First-principles data

DFT (PBEsol) predicts that a (11-20)-oriented Ir2RhCo3 surface in P3m1 (5.3 Å thick film) has a mean distance to the closest neighbouring atom of 2.393 Å, a geometric slab thickness excluding atomic radii of 3.900 Å and a smallest interatomic separation of 2.303 Å.
HSE06 hybrid DFT predicts that the (100) surface of K2CdSiTe4 in I-42m (12.7 Å film) has a mean distance to the closest neighbouring atom of 2.832 Å, a geometric slab thickness excluding atomic radii of 11.57 Å and a smallest interatomic separation of 2.527 Å.
r2SCAN meta-GGA gives the (100) surface of Y4BiTe3 in I4/mmm (6.1 Å film) a mean distance to the closest neighbouring atom of 3.088 Å, a geometric slab thickness excluding atomic radii of 3.962 Å and a smallest interatomic separation of 3.068 Å.
r2SCAN meta-GGA gives a (1 0 0)-oriented CdTe surface in P42/mnm (11.9 Å thick film) a mean distance to the closest neighbouring atom of 2.784 Å, a geometric slab thickness excluding atomic radii of 9.198 Å and a smallest interatomic separation of 2.725 Å.
r²SCAN+D3(BJ) predicts that a nanosheet of MoVS4 in C2/m (1 layer thick) has a mean distance to the closest neighbouring atom of 2.358 Å, a thickness excluding van der Waals radii of 3.028 Å, a cell length a of 3.172 Å and a unit-cell parameter b of 5.515 Å.
r2SCAN meta-GGA predicts that a (11-20)-oriented ordered Hg0.5Zn0.5O surface in R-3m (4.8 Å thick film) has a mean distance to the closest neighbouring atom of 1.942 Å, a geometric slab thickness excluding atomic radii of 3.403 Å and a smallest interatomic separation of 1.906 Å.
r2SCAN meta-GGA gives a (1 1 0)-oriented Ti2WNi surface in P4/mmm (4.4 Å thick film) a mean distance to the closest neighbouring atom of 2.451 Å, a geometric slab thickness excluding atomic radii of 2.149 Å and a smallest interatomic separation of 2.414 Å.
DFT (PBEsol) predicts that a (0 0 1)-oriented Ti2Ta2Nb2C3 surface in C2/m (7.2 Å thick film) has a mean distance to the closest neighbouring atom of 2.112 Å, a geometric slab thickness excluding atomic radii of 4.935 Å and a smallest interatomic separation of 2.084 Å.
DFT (PBEsol) predicts that a (100) slab of AgAlO2 (≈11 Å thick, Ag → Au substitution at the outermost Ag sites) has a mean distance to the closest neighbouring atom of 1.840 Å, a thickness excluding van der Waals radii of 10.11 Å and a substituent–host nearest-neighbor distance in the film of 1.985 Å.
r²SCAN+D3(BJ) predicts that a nanosheet of SbSe2 in R-3m (layer count 4) has a mean distance to the closest neighbouring atom of 2.771 Å, a thickness excluding van der Waals radii of 22.02 Å and an average spacing between adjacent layers of 6.235 Å.
DFT (PBEsol) gives a (11-20) slab of NbInS2 (≈8 Å thick, Nb → Sb substitution at the outermost Nb sites) a mean distance to the closest neighbouring atom of 2.542 Å, a thickness excluding van der Waals radii of 6.999 Å and a substituent–host nearest-neighbor distance in the film of 2.542 Å.
DFT (PBEsol) gives a (001) slab of IrRh2 (≈11 Å thick, Ir → Cu substitution at the outermost Ir sites) a mean distance to the closest neighbouring atom of 2.627 Å, a thickness excluding van der Waals radii of 9.247 Å and a substituent–host nearest-neighbor distance in the film of 2.604 Å.
r2SCAN meta-GGA predicts that a (0001)-oriented TiW3 surface in R-3m (3.7 Å thick film) has a mean distance to the closest neighbouring atom of 2.534 Å, a geometric slab thickness excluding atomic radii of 2.729 Å and a smallest interatomic separation of 2.398 Å.
r²SCAN+D3(BJ) gives a nanosheet of ZrCl in P-3m1 (layer count 2) a mean distance to the closest neighbouring atom of 2.632 Å, a thickness excluding van der Waals radii of 15.27 Å and an average spacing between adjacent layers of 9.172 Å.
HSE06 hybrid DFT predicts that a (0 1 0)-oriented Mg2C3 surface in C2/m (14.0 Å thick film) has a mean distance to the closest neighbouring atom of 1.684 Å, a geometric slab thickness excluding atomic radii of 11.83 Å and a smallest interatomic separation of 1.318 Å.
r2SCAN meta-GGA predicts that the (10-10) surface of LaAu2In in P63/mmc (12.5 Å film) has a mean distance to the closest neighbouring atom of 2.923 Å, a geometric slab thickness excluding atomic radii of 10.95 Å and a smallest interatomic separation of 2.833 Å.
DFT (PBEsol) gives a (11-20)-oriented Ir2Co3Ag surface in P3m1 (6.6 Å thick film) a mean distance to the closest neighbouring atom of 2.438 Å, a geometric slab thickness excluding atomic radii of 5.785 Å and a smallest interatomic separation of 2.301 Å.
r2SCAN meta-GGA gives a (1 0 0)-oriented Ti2RuSi2 surface in P4/mbm (9.2 Å thick film) a mean distance to the closest neighbouring atom of 2.465 Å, a geometric slab thickness excluding atomic radii of 8.115 Å and a smallest interatomic separation of 2.374 Å.
r2SCAN meta-GGA gives a (10-10)-oriented Pt2Te surface in P63/mmc (13.5 Å thick film) a mean distance to the closest neighbouring atom of 2.643 Å, a geometric slab thickness excluding atomic radii of 11.98 Å and a smallest interatomic separation of 2.567 Å.
DFT (PBEsol) predicts that a (1 0 1)-oriented Co2PtNi2Al5 surface in P4/mmm (11.1 Å thick film) has a mean distance to the closest neighbouring atom of 2.441 Å, a geometric slab thickness excluding atomic radii of 10.44 Å and a smallest interatomic separation of 2.358 Å.
r2SCAN meta-GGA predicts that the (110) surface of Ti2CO in I41/amd (6.0 Å film) has a mean distance to the closest neighbouring atom of 1.997 Å, a geometric slab thickness excluding atomic radii of 4.528 Å and a smallest interatomic separation of 1.974 Å.
r2SCAN meta-GGA gives a (1 1 0)-oriented La2I5 surface in P21/m (7.7 Å thick film) a mean distance to the closest neighbouring atom of 3.226 Å, a geometric slab thickness excluding atomic radii of 8.091 Å and a smallest interatomic separation of 3.154 Å.
DFT (PBEsol) gives a (010) film of Ba2PtAuAl4 (about 8 Å thick (on the ordered crystal's own axes), with In for the outermost Al) a mean distance to the closest neighbouring atom of 2.763 Å, a thickness excluding van der Waals radii of 7.107 Å and a substituent–host nearest-neighbor distance in the film of 2.715 Å.
r2SCAN meta-GGA gives the (100) surface of V2RhGa in I4/mmm (6.2 Å film) a mean distance to the closest neighbouring atom of 2.501 Å, a geometric slab thickness excluding atomic radii of 4.343 Å and a smallest interatomic separation of 2.434 Å.
DFT (PBEsol) gives a (001) slab of Ca4LaSe5 (thickness ≈ 15 Å, indexed as {100} in the underlying cubic cell, Zn substituted for the outermost Ca) a mean distance to the closest neighbouring atom of 2.791 Å, a thickness excluding van der Waals radii of 11.93 Å and a substituent–host nearest-neighbor distance in the film of 2.729 Å.
DFT (PBEsol) predicts that the (100) surface of YMn2Si2 in I4/mmm (3.8 Å film) has a mean distance to the closest neighbouring atom of 2.448 Å, a geometric slab thickness excluding atomic radii of 2.387 Å and a smallest interatomic separation of 2.335 Å.
r2SCAN meta-GGA predicts that a (0 0 1)-oriented CaIn2Ir4Ge4 surface in I-42m (13.1 Å thick film) has a mean distance to the closest neighbouring atom of 2.506 Å, a geometric slab thickness excluding atomic radii of 12.37 Å and a smallest interatomic separation of 2.355 Å.
r2SCAN meta-GGA gives a (11-20)-oriented IrCo4Ag3 surface in P3m1 (4.0 Å thick film) a mean distance to the closest neighbouring atom of 2.481 Å, a geometric slab thickness excluding atomic radii of 2.985 Å and a smallest interatomic separation of 2.229 Å.
DFT (PBEsol) predicts that a (001) slab of AgSnMnTe3 (thickness: approx. 9 Å, indexing: ordered cell, substitution: Se for outermost Te) has a mean distance to the closest neighbouring atom of 2.729 Å, a thickness excluding van der Waals radii of 7.104 Å and a substituent–host nearest-neighbor distance in the film of 2.614 Å.
r2SCAN meta-GGA predicts that a (1 0 0)-oriented TaIrZn2 surface in I-4m2 (8.3 Å thick film) has a mean distance to the closest neighbouring atom of 2.584 Å, a geometric slab thickness excluding atomic radii of 6.582 Å and a smallest interatomic separation of 2.525 Å.
r2SCAN meta-GGA predicts that a (1 0 0)-oriented AgCuTeO surface in P4/nmm (3.8 Å thick film) has a mean distance to the closest neighbouring atom of 2.236 Å, a geometric slab thickness excluding atomic radii of 3.118 Å and a smallest interatomic separation of 1.889 Å.
r2SCAN meta-GGA gives a (1 0 1)-oriented V4MoIr5 surface in P4/mmm (10.8 Å thick film) a mean distance to the closest neighbouring atom of 2.529 Å, a geometric slab thickness excluding atomic radii of 9.936 Å and a smallest interatomic separation of 2.390 Å.